Calculated properties

BLYP gives Ru2PtAgAl (I4mm) (+4.5% uniaxial strain along [110]) a density of states within about 0.2 eV of the Fermi energy of 1.071 states/eV per atom.

PBEsol+D3(BJ) gives AuInO2 (gold indium oxide) (#194) (remark: doubtful) a density of states within about 0.2 eV of the Fermi energy of 0.064 states/eV per atom.

vdW-DF-C09 gives V2SSe3 (#156) a density of states within about 0.2 eV of the Fermi energy of 0.567 states/eV per atom, a degree of spin polarisation around EF of -35.70 % and a maximum atom-resolved spin moment of 0.795 Bohr magnetons.

GGA-PBEsol predicts that AlCu intermetallic (#166) (-1% (0001) biaxial strain) has a density of states within about 0.2 eV of the Fermi energy of 0.323 states/eV per atom, an average band velocity magnitude at EF of 9.132 10⁵ m/s, an elastic strain energy of 2.164 meV/atom and an avg. in-plane stress (+ = tension) of -2.587 GPa.